Computed values

| formula | space group | method | average electron effective mass [mₑ] |
|---|---|---|---|
| FrCsBaSrF6 | F-43m | WC | 0.44 |
| Li2SiSe3 | Cc, monoclinic | DFT-LDA | 0.36 |
| Mg2SeTe | R-3m, rhombohedral | SOGGA11 | 0.27 |
| Pb3Zn2Se2Te3 | R3m | r2SCAN meta-GGA | 0.48 |